First-principles data

Formula & Symmetry & System & Functional & Result \\
\hline
3C-SiC & F-43m & $\mathrm{K_{i}}$ & DD-RSH-CAM & nearest-neighbour K–C distance, charge state +1 2.01 Å; nearest-neighbour K–C distance, charge state 0 2.01 Å \\
C & Fd-3m & K on C's site & DFT-HSE06 & nearest-neighbour K–C distance, charge state +1 1.83 Å; Δr(K) from the lattice site, q = +1 0.41 Å; nearest-neighbour K–C distance, charge state 0 1.76 Å; Δr(K) from the lattice site, q = 0 0.56 Å; nearest-neighbour K–C distance, charge state -1 1.74 Å; Δr(K) from the lattice site, q = -1 0.54 Å \\